DFT results

With PBEsol, we obtain for a substitutional Li impurity at the Pd site in L10 AuPd [No. 123] (on 1 of 16 sublattice sites) an a-axis lattice constant of 2.822 angstrom, a unit-cell parameter c of 3.933 angstrom, an average distance from the dopant site to its 12 nearest neighbors of 2.786 angstrom and a volume change per atom of -0.388 %.
Calculations on an isolated sheet of 2H-NbS₂ (layer count 3) with rSCAN yield a mean density of states in a window of roughly ±0.2 eV centred on EF of 0.840 states/eV per atom.
With HSEsol, we obtain for TiHfPb₂O₆ [No. 87] a calculated E_gap of 3.3 eV.
With HSE06@PBE, we obtain for the ilmenite-type LiAsO₃ (112̄0) surface [No. 148] (slab thickness = 9.6 Å) a calculated E_gap of 4.8 eV.